Calculated properties

*RuCl4 + *AlH2 → *AlH2Cl + *RuCl3 on the mixed Al/Ru-terminated RuAl(110) surface was studied in rev-vdW-DF2 (remark: further bonds break past the saddle), where its breaking Ru-Cl bond distance at the TS equals 2.58 Å, its d(Cl–Al) at the transition state for the incipient bond equals 2.45 Å, its absolute value of the transition-state imaginary frequency, frozen slab equals 73 cm-1, its net charge on the adsorbate at the saddle point (Bader partitioning) equals -1.15 e and its zero-point vibrational energy correction to the forward reaction barrier equals -0.04 eV.